{"formula": "ZnTe/HgCdSe (Hg content 12.5%) heterostructure, (001) orientation, at the in-plane lattice constant of GaSb", "xc": "HSE06 with spin–orbit coupling", "electron barrier from ZnTe into Hg0.125Cd0.875Se [eV]": -1.489, "hole barrier from ZnTe into Hg0.125Cd0.875Se [eV]": 0.669, "computed bandgap of ZnTe [eV]": 1.959, "computed bandgap of Hg0.125Cd0.875Se [eV]": 1.138}
{"formula": "hexagonal Ru (10-10)/tetragonal SrMoO4 (101)", "xc": "r²SCAN+rVV10 with HSE06 band edges", "remark": "this method failed a lab check: a barrier's change between two metals on one substrate", "n-SBH [eV]": 1.02, "p-SBH [eV]": 4.16}